Calculations on CsTlSb2O4 (C2, #5) with r2SCAN+rVV10 yield an orientation-averaged dn/dp of 53.76 10⁻³ per GPa, a largest stress-optical coefficient of 41.91 per TPa, a maximum acousto-optic figure of merit M2 for longitudinal waves of 147.6 10⁻¹⁵ s³/kg and a maximum Brillouin figure of merit n⁷p²/(ρv) of 957.3 10⁻⁹ m² s/kg.